Calculated properties

r2SCAN with HSE06 band edges gives H in an interstitial position (H$_\text{i}$) in CuHg$_2$BS$_4$ [I$\bar{4}$, tetragonal] (under the most favorable growth conditions for the defect) a formation energy with the Fermi level at midgap of 1.11 eV.